Simulation summary

With PBEsol, we obtain for RbTlPb2Cl6 (R3, No. 146) (constrained to the KTlPb2Cl6 lattice) (remark: without LO-TO splitting) a top zone-centre optical mode of 243 cm⁻¹.
With r²SCAN, we obtain for Pb3MgSnS5 (R3m, No. 160) (remark: without LO-TO splitting) a top zone-centre optical mode of 283 cm⁻¹.
With PBEsol, we obtain for Li3Sc3Ag3Al2Ga (Imm2, No. 44) (ε_biax = +0.5% in the (001) plane) (remark: without LO-TO splitting) a top zone-centre optical mode of 398 cm⁻¹.
Calculations on MgAlGaSnAs4 (I-4, No. 82) (under 1 GPa pressure) with PBEsol (remark: without LO-TO splitting) yield a top zone-centre optical mode of 336 cm⁻¹.
With SevenNet-0 (machine-learned potential), we obtain for CeScSi (I4/mmm) (remark: without LO-TO splitting) a top zone-centre optical mode of 214 cm⁻¹.
With PBEsol, we obtain for LiVTe2 (P63/mmc) (remark: without LO-TO splitting) a top zone-centre optical mode of 341 cm⁻¹.
With PBEsol, we obtain for LuAgSSe (R-3m, No. 166) (ε_biax = -1.5% in the (11-20) plane) (remark: without LO-TO splitting) a top zone-centre optical mode of 301 cm⁻¹.
With r²SCAN, we obtain for TlScS2 (P63/mmc, No. 194) (remark: without LO-TO splitting) a top zone-centre optical mode of 370 cm⁻¹.